TiN(111), with a full layer of O in the places of the next N, and H on one O in three, carrying the product of O-H* + CoCp(CO)2 → O-Co(CO)2* + CpH, reaction Co(CO)2* + H2 → Co(CO)(H2)* + CO, surface cell area 0.93 nm²
functional: r2SCAN+rVV10
remark: not checked against measurements; includes a rearrangement of the surface; the precursor's own reaction is doubtful
energy barrier with respect to the adsorbed state: 1.41 eV